{"compound": "the reaction Al(C2H5)2* → Al(C2H5)* + C2H5* on Al/Cu-terminated η2-CuAl(001) (axes b < c < a)", "method": "harmonic transition-state theory on optB88-vdW//rev-vdW-DF2", "remark": "the same calculation in rev-vdW-DF2 missed its lab check on barriers", "log10 of the forward rate constant in s⁻¹ (200 °C)": 10.2, "log10 of the forward rate constant in s⁻¹ (300 °C)": 10.7, "log10 of the forward rate constant in s⁻¹ (400 °C)": 11.0, "log10 of the backward rate constant in s⁻¹ (300 °C, per site at unit coverages)": 6.8}
{"compound": "sinoite (disilicon dinitride oxide)", "system": "phosphorus incorporated on the silicon sublattice adjacent to phosphorus incorporated on the silicon sublattice, charge +1, spin 1/2, about C1 symmetry, nucleus: O with 1 P at 1.50 Å, 2.22 Å from the atom with the most spin", "method": "HSE06", "remark": "this charge is never the stable one", "net p spin on the atom (in its PAW sphere) [electrons]": 0.121}
{"compound": "gas-phase abstraction Ir(acac)(CO)2 + O → Ir(CH3C(O)CHC(CH2)O)(CO)2 + OH", "system": "acac: acetylacetonate", "method": "PW6B95-D3(BJ)//ωB97X-D3(BJ)", "remark": "the same calculation in ωB97M-V missed its lab check on transition metals' reaction enthalpies", "reaction enthalpy at 298 K [kJ/mol]": -39.4}
{"compound": "c-boron nitride", "system": "nitrogen vacancy, μ_tot(q = +3) = 0 μB, μ_tot(q = +2) = 1 μB", "method": "DD-r2SCAN", "remark": "such values missed their lab check", "relaxation energy (charge +3, from the geometry of charge +2) [eV]": 0.98, "Huang Rhys factor (charge +3, from the geometry of charge +2)": 9.7, "effective phonon energy (charge +3, along the +3/+2 configuration coordinate) [meV]": 95, "relaxation energy (charge +2, from the geometry of charge +3) [eV]": 0.94, "Huang Rhys factor (charge +2, from the geometry of charge +3)": 9.3, "effective phonon energy (charge +2, along the +3/+2 configuration coordinate) [meV]": 94}